First-principles data

Q: What does PW91 give for indium replacing silicon (site 1 of 2) in Sn2GeSi3N8 (space group C2) (1 out of 6)?
A: The net spin moment of the cell is 1 μB and the largest spin moment on one atom is 0.262 μB.

Task: estimate the DFT-LDA result for iodine replacing selenium (site 2 of 2) in platinum palladium selenide PtPdSe4 (space group P21/c) (1 out of 16) (remark: doubtful).
Answer: net spin moment of the cell 0.000 μB and largest spin moment on one atom 0.000 μB

Task: estimate the GGA-PBEsol result for a neutral aluminum vacancy (site 2 of 2) in Al3BN4 (space group P-42m) (biaxially strained by +2.4% in the (001) plane, cell of 32 atoms).
Answer: net spin moment of the cell 3 μB and largest spin moment on one atom 0.419 μB

Q: What does r²SCAN give for a neutral gallium vacancy (site 4 of 5) in indium gallium arsenide InGa5As6 (space group P1) (supercell size: 24 atoms) (remark: doubtful: the moment doesn't fit the electron count, so bands are partly filled on this k-mesh)?
A: The net spin moment of the cell is 0.554 μB and the largest spin moment on one atom is 0.099 μB.

Task: estimate the DFT-LDA result for a neutral F interstitial in NaI (space group Fm-3m) (32-atom cell) (remark: doubtful).
Answer: net spin moment of the cell 0.002 μB and largest spin moment on one atom 0.000 μB

Task: estimate the GGA-PBEsol result for a neutral phosphorus vacancy (next to 1 Al and 3 In) in indium gallium aluminum phosphide In2Ga2AlP5 (space group Cm) (supercell size: 30 atoms) (remark: doubtful).
Answer: net spin moment of the cell 0.000 μB and largest spin moment on one atom 0.000 μB

Task: estimate the r²SCAN result for Hf9Si9C16P2 (space group R3m) (far configuration) (remark: doubtful).
Answer: net spin moment of the cell 0.466 μB, largest spin moment on one atom 0.021 μB and interaction energy of the pair (negative for attraction) -0.087 eV

Q: What does GGA-PBE give for indium replacing silicon in GeSi2N4 (space group I-42d) (In doping level: 12.5%)?
A: The net spin moment of the cell is 0.999 μB and the largest spin moment on one atom is 0.126 μB.

Q: What does GGA-PBE give for a neutral Te vacancy in ReSTe (space group I-4m2) (24-atom cell) (remark: doubtful)?
A: The net spin moment of the cell is 0.111 μB and the largest spin moment on one atom is 0.064 μB.

Q: What does PBE+D3 give for a neutral nitrogen vacancy (site 2 of 2) in beta-silicon nitride (supercell size: 28 atoms) (remark: doubtful)?
A: The net spin moment of the cell is 0.500 μB and the largest spin moment on one atom is 0.178 μB.

Task: estimate the PBE+U result for F substituting for O in Sr2TiMnO6 (space group Fm-3m) (1 in 24) (remark: not the ground state).
Answer: net spin moment of the cell 13 μB and largest spin moment on one atom 3.149 μB

Q: What does PBE+D3 give for carbon replacing nitrogen (site 3 of 8) in GeSi5N8 (space group Pm) (1 out of 16) (remark: doubtful)?
A: The net spin moment of the cell is 1 μB.